Simulation summary

formula	symmetry	functional	result
TaRuCoAl	No. 47	PBEsol+DMFT	largest screened d-shell local moment in the paramagnetic phase 0.438 Bohr magnetons; maximum instantaneous local moment of a d shell 1.454 Bohr magnetons; QP mass enhancement 1.529
β-manganese(II) pyrovanadate	-	PBEsol+DMFT	largest screened d-shell local moment in the paramagnetic phase 4.816 Bohr magnetons; maximum instantaneous local moment of a d shell 4.836 Bohr magnetons